Calculated properties

Compound, Symmetry, Case, Method, "σ^A (300 K, SCPH, MLIP, no zero-point motion)"
Li2SrGeS4, I-42m, temperature: 300, "PET-MAD, anharmonic (SCPH), on a structure that the potential relaxed and DFT didn't", 0.22